Computed values

Task: estimate the r²SCAN result for substitutional Se on the N site in Sn2CN2O (Pccn, orthorhombic) (1 in 16).
Answer: lattice constant a 5.486 Å, lattice constant b 13.77 Å, lattice constant c 5.655 Å, mean distance from the doped site to its nearest neighbour 1.849 Å and change in volume per atom 4.085 %

Task: estimate the r2SCAN+SOC result for InCa3NSb2 (Immm, orthorhombic).
Answer: density of states within about 0.4 eV of the Fermi level 0.116 states/eV per atom